Computed values

According to rev-vdW-DF2, CO2-III (Cmce) (at 8 GPa) has an electron effective mass of 1.17 m_e.

According to MACE-MPA-0 (machine-learned potential), CdLi4N2 (C2/m) has a shear modulus (Hill average) of 37.25 GPa, a Young's modulus (Hill average) of 93.18 GPa, an elastic constant C11 of 108.0 GPa, an elastic constant C12 of 27.62 GPa, an elastic constant C13 of 26.44 GPa and an elastic constant C33 of 204.6 GPa.